First-principles data

Cs2AgBiBr6 double perovskite | PBEsol+D3(BJ) | volume: 33.7 Å³/atom
zinc niobium vanadium oxide (ZnNbVO6) (Cm), under uniaxial strain of -2% in the [100] direction | PBEsol | volume: 11.4 Å³/atom